Simulation summary

* AgCu2Br4 in I-4, on the lattice of AgCu2I4: DFT-PBEsol density of states within about 0.2 eV of the Fermi level 1.128 states/eV per atom
* FeIn in Pm-3m: hybrid DFT (HSE06) calculated band gap 0.00 eV
* CsKHgTe in F-43m: MS-B86bl formation energy -0.77 eV/atom
* trigonal Hf2S2SeTe in #156: rev-vdW-DF2 density of states within about 0.2 eV of the Fermi level 0.235 states/eV per atom
* trigonal TiVSeTe3 in #156: DFT (LDA) density of states within about 0.2 eV of the Fermi level 0.772 states/eV per atom, spin polarisation near the Fermi level -18.83 %, largest spin moment on one atom 0.546 μB
* trigonal PbVAsO6 in #149: hybrid DFT (HSE06) lowest optical phonon at the zone centre (negative if imaginary) -126.8 cm⁻¹
* orthorhombic Cu2CdGeS2Se2 in #42: MS1 (remark: doubtful: it includes the strain energy of another functional's geometry) formation energy -0.34 eV/atom
* rhombohedral MgZnO2 in #166, [0001], [11-20] shear strain component = +3.6%: rigid-ion Morse (force field) energy relative to the unstrained cell 3.874 meV/atom, shear stress 3.719 GPa